DFT results

crystal & symmetry & system & method & remark & result \\
\hline
gas-phase TS for protolytic formation of Nb(NH$_2$NH)Cl$_4$ from NbCl$_5$ and N$_2$H$_4$ with release of HCl & - & 2-step reaction in the singlet state, step 1 & ωB97X-D3(BJ) & - & Nb–Cl distance (bond broken in the reaction) 3.61 Å; Nb–Cl Mayer BO (bond cleaved in the reaction) 0.13; H–N distance (bond broken in the reaction) 1.06 Å; H–N Mayer BO (bond cleaved in the reaction) 0.80; r_Nb–N (bond formed during the reaction) 2.18 Å; MBO(Nb–N) for the bond formed during the reaction 1.22 \\
model of the nitrided Si(110)–SiO$_2$ interface & - & Si atom (bonded to 4 O at 1.60 to 1.63 Å; 6.2 Å into the amorphous SiO2 from the interface) in a stack & HSE06 & one small model of the interface & ground-state IAO charge of Si 1.85 e \\
WSi$_2$ & No. 139 & free-standing 0.82 nm diameter [110] nanowire, 18 atoms/cell, cell formula W$_6$Si$_{12}$, 300 K, I ∥ wire axis & r2SCAN & not checked against measurements; partly reconstructed from the ideal cut & Sharvin conductance at a Fermi-level offset of -0.2 eV 4.00 G₀; Sharvin conductance at a Fermi-level offset of -0.1 eV 4.03 G₀; Sharvin conductance at a Fermi-level offset of +0.1 eV 4.17 G₀; Sharvin conductance at a Fermi-level offset of +0.2 eV 4.87 G₀ \\
monoclinic HfO$_2$ & No. 14 & Ti on the Hf site, -2 charge state, S = 1, near-C1 symmetry & HSE06 & - & net spin magnetization summed over all Hf sites 0.11 electrons; net spin magnetization summed over all O sites 0.27 electrons; net spin magnetization summed over all Ti sites 1.62 electrons \\
Si$_2$N$_2$O & No. 36 & N vacancy, N↑ − N↓ equivalent to 0 μB at q = +1 and 1 μB at q = 0 & HISS + one-dimensional multiphonon theory with HSE06 coupling & the same atoms are lower as another defect; depends on where the coupling is taken; such values missed their lab check badly, and real capture can be far faster & hole capture cross section by direct multiphonon emission at 300 K for the defect in charge state 0 1.5e-23 cm² \\
Br atom loss from gas-phase CBr$_2$I⁻ to give CBrI⁻ & - & - & ωB97M-V//ωB97X-D3(BJ) & not checked against measurements & dissociation energy at 0 K 2.61 eV \\
HfO$_2$ in the tetragonal P42/nmc phase with 6.25% silicon substitution on the cation sublattice & - & epitaxially strained to the (111) plane of the polar phase at 0% biaxial strain, in its own lowest-energy orientation, single Hf$_{30}$Si$_2$O$_{64}$ SQS & LDA & the same calculation in r2SCAN+rVV10 missed its lab check; the tetragonal cell is distorted, and is tetragonal only on average; linear only in small fields; functionals disagree widely & average clamped static dielectric constant 46.0; static permittivity normal to the film at fixed strain, with its fourfold axis at about 55° to the film's normal 49.2; smallest principal static relative permittivity, strain-clamped 19.9; intermediate principal static dielectric constant (strain-clamped) 41.8; ε$_{max}$^S (static, largest principal value) 76.1 \\
rutile TiO$_2$–HfO$_2$ with (100) superlattice ordering & - & m = 5 and n = 1 cation layers, stress σ = 0, SG P2/m, parent rutile basis & LDA & not checked against measurements; the rutile cell can't hold a distortion that may lower it & a-axis length 4.591 Å; unit cell parameter b 4.584 Å; lattice parameter c 2.973 Å; unit-cell volume per formula unit (V/Z) 31.28 Å3 \\